Computed values

Ba4RbO4 in #139 / DFT (r2SCAN) (remark: the magnetic order is undecided) / net moment: 0.04 μB/atom
Sm4(HO2)(SeO3)4(OH)3·4H2O in P1 / r2SCAN+rVV10 (remark: 4f moments left out) / net moment: 0.00 μB/atom
SnAs (tin arsenide) in #55 / r2SCANh / net moment: 0.00 μB/atom
TaPaRb2O6 in #225 / DFT (r2SCAN) / net moment: 0.00 μB/atom
Mo2P3 in #187 / DFT (r2SCAN) / net moment: 0.00 μB/atom
MgNd2SiO6 in #148 / DFT (r2SCAN) (remark: 4f moments left out) / net moment: 0.00 μB/atom
SrPbMo2O8 in I-4 / r2SCAN+rVV10 / net moment: 0.00 μB/atom
FeMoTi2 in #225 / DFT (r2SCAN) (remark: the magnetic order is undecided) / net moment: 0.31 μB/atom
TiHf2Sr2KON5 in #129 / DFT (r2SCAN) / net moment: 0.00 μB/atom
Nb2Sn2C in P63/mmc / DFT (r2SCAN) / net moment: 0.00 μB/atom
K2PtTe3 in C2/m / r2SCAN+rVV10 / net moment: 0.00 μB/atom
V3TiPt6Te3Se9S8 in #143 / DFT (r2SCAN) (remark: the magnetic order is undecided) / net moment: 0.10 μB/atom